Simulation summary

formula, symmetry, functional, bulk modulus [GPa]
DyFe2SiC, Cmcm, r2SCAN meta-GGA, 145
shandite-type Ni3Sn2S2, R-3m, r2SCAN meta-GGA, 82